Computed values

r²SCAN+rVV10 predicts that a-Si0.71La0.21B0.08OxNy (N/(N+O) = 0.67) (remark: a learned potential made the glass) has a vibrational specific heat (harmonic, T = 100 K) of 0.175 J/g·K, a vibrational specific heat (harmonic, T = 150 K) of 0.279 J/g·K, a vibrational specific heat (harmonic, T = 200 K) of 0.371 J/g·K, a vibrational specific heat (harmonic, T = 250 K) of 0.449 J/g·K, a vibrational specific heat (harmonic, T = 300 K) of 0.515 J/g·K and a vibrational specific heat (harmonic, T = 400 K) of 0.612 J/g·K. HSE06 predicts that interstitial C in amorphous La2Si2O7 (mean over sites) (remark: this method failed its lab check; a learned potential made the glass) has a (0/-) charge transition level above the VBM of 3.51 eV, a (0/-) charge transition level below the CBM of 2.32 eV, a (-/2-) charge transition level above the VBM of 3.85 eV, a (-/2-) charge transition level below the CBM of 1.98 eV, a (2-/3-) charge transition level above the VBM of 4.65 eV and a (2-/3-) charge transition level below the CBM of 1.19 eV. r²SCAN+rVV10 gives a-Si0.87Al0.13OxNy (N/(N+O) = 0.43) (remark: a learned potential made the glass) a vibrational specific heat (harmonic, T = 500 K) of 0.968 J/g·K and a vibrational specific heat (harmonic, T = 600 K) of 1.04 J/g·K. r²SCAN+rVV10 predicts that amorphous In83Si17 oxide (remark: a learned potential made the glass; this method failed its lab check; its conductivities tend to be low) has a thermal conductivity at 600 K from Allen-Feldman theory of 0.791 W m⁻¹ K⁻¹.